formula	space group	theory	frequency-pressure slope of the highest phonon mode [cm-1/GPa]	−d ln ω_max/d ln V	lowest Grüneisen parameter among modes from 50 cm-1 upward	K [GPa]
Ca6RuO8	Fm-3m	r2SCAN	2.7	0.55	0.32	113